tetragonal FrRb<sub>2</sub>TaTe<sub>4</sub> (space group I-42m), (001) face, 9.2-Å-thick slab by hybrid DFT (HSE06) => mean nearest-neighbour (NN) spacing 3.015 Å, z<sub>max</sub> − z<sub>min</sub> of the slab's atomic positions 7.319 Å, minimum atomic pair distance r<sub>min</sub> 2.598 Å
monoclinic In<sub>5</sub>CP<sub>2</sub>N<sub>2</sub> (space group C2/m) by DFT (r2SCAN) (remark: doubtful: the cell and its end members may not have kept one structure) => formation energy referenced to the I4/m phases of In<sub>5</sub>CN<sub>4</sub> and In<sub>5</sub>CP<sub>4</sub> 125.8 meV per atom
tetragonal LaPtAs (space group I4<sub>1</sub>md), (110) face, 8.9-Å-thick slab by PET-OMat-S (machine-learned potential) => surface energy σ 0.85 J m⁻²
trigonal Pd<sub>7</sub>Ag<sub>2</sub> (space group P-31m), (10-10) face, 8.3-Å-thick slab by hybrid DFT (HSE06) (remark: doubtful: it includes the strain energy of another functional's geometry) => surface energy σ 1.37 J m⁻²
monoclinic WAs<sub>2</sub> (space group C2/m), W-site Sn (Sn<sub>W</sub>), x_Sn = 25% by HSE03 => electronic density of states near the Fermi level (within about 0.4 eV) 0.294 states/eV per atom
trigonal Fe<sub>3</sub>Co<sub>2</sub>Ni (space group P3m1), (11-20) face, 4.9-Å-thick slab by DFT (r2SCAN) (remark: not the ground state) => E<sub>vac</sub> − E<sub>F</sub> 4.19 eV
cubic Cu<sub>2</sub>ZnO<sub>4</sub> (space group Fd-3m) by PBEsol+DMFT => highest long-lived on-site d-electron moment in the paramagnetic (PM) phase 1.641 μ_B, highest instantaneous on-site magnetic moment of the d electrons 1.719 μ_B
Ti2Rh (space group I4/mmm), Ta substituting for Rh, 1 in 9 by SevenNet-l3i5 (machine-learned potential) => substitutional energy 2.57 eV
tetragonal SrRhCoSi<sub>2</sub> (space group I-4m2), (100) face, 6.0-Å-thick slab by BLYP (remark: doubtful) => electronic density of states near the Fermi level (within about 0.2 eV) 0.615 states/eV per atom
monoclinic Cd<sub>4</sub>Sn<sub>2</sub>Se<sub>3</sub>S<sub>5</sub> (space group Pm) by hybrid DFT (HSE06) => calculated VBM–CBM gap 2.41 eV
orthorhombic CsPbI<sub>3</sub> (space group Cmcm), neutral Cs vacancy (V<sub>Cs</sub>), 30-atom cell, chemical potentials of the pure elements by DFT-PBEsol => defect formation energy 3.88 eV
MnRuCoSn (space group F-43m) by DFT-PBEsol (remark: without LO-TO splitting) => highest phonon wavenumber at q = 0 (without LO–TO splitting) 227 cm^-1
HfAu5 (space group C2/m), (100) surface, 4.4 Å film by BEEF-vdW (remark: doubtful: it includes the strain energy of another functional's geometry) => surface energy σ 0.83 J m⁻²
rhombohedral NaLuSe<sub>2</sub> (space group R-3m), (10-10) face, 10.4-Å-thick slab by DFT-PBEsol => surface energy σ 1.25 J m⁻²
tetragonal TaCoNi<sub>2</sub> (space group I-4m2), (100) face, 9.1-Å-thick slab by hybrid DFT (HSE06) => E<sub>vac</sub> − E<sub>F</sub> 4.32 eV
CsSnTe2S (space group P-1), Sb substituting for S, 1 in 6 by DFT-PBEsol => unit-cell edge length a 7.253 Å, lattice parameter b 8.392 Å, lattice constant c 7.990 Å, avg. dopant–NN distance (2 neighbors) 2.836 Å, relative variation of the volume per atom 2.752 %
CaV2O6 (space group C2/m), Cr substituting for V, 16.7% Cr by HISS (remark: doubtful) => calculated largest E<sub>g</sub> near the Fermi energy 4.188 eV
orthorhombic Zr<sub>3</sub>GaO (space group Cmcm), neutral Zr vacancy (V<sub>Zr</sub>) (14-fold site), supercell of 30 atoms by DFT (r2SCAN) => maximum host-atom displacement 0.173 Å
monoclinic CoRuP<sub>2</sub> (space group P2<sub>1</sub>/m), neutral P antisite on the Ru site (P<sub>Ru</sub>), supercell of 32 atoms by DFT-PBEsol => electronic density of states near the Fermi level (within about 0.4 eV) 0.490 states/eV per atom
tetragonal Mg<sub>2</sub>Pd<sub>9</sub>Au (space group P4/mmm), Au-site Ga (Ga<sub>Au</sub>), substituted fraction x = 1/4 by DFT (r2SCAN) => electronic density of states near the Fermi level (within about 0.4 eV) 0.796 states/eV per atom
YScN2 (space group I41/amd), (001) surface, 13.9 Å film by rev-vdW-DF2 (remark: doubtful: the gap is so narrow that the bands may be crossed or inverted) => calculated minimum direct energy gap 0.082 eV
monoclinic Mg<sub>3</sub>Ga<sub>2</sub>SnO<sub>8</sub> (space group Cm), neutral Ga vacancy (V<sub>Ga</sub>) (site 2 of 2), supercell of 28 atoms by mBEEF => total magnetization of the cell 3 μ_B, largest local magnetic moment (spin contribution) 0.674 μ_B
orthorhombic CoNi<sub>5</sub>Si<sub>6</sub> (space group Pmm2), neutral Ni antisite on the Co site (Ni<sub>Co</sub>), supercell of 48 atoms by DFT-PBEsol => electronic density of states near the Fermi level (within about 0.4 eV) 0.267 states/eV per atom
Zn4STe3 (space group P1), neutral S vacancy, 32-atom cell, from the pure elements by hybrid DFT (HSE06) => defect formation energy 3.50 eV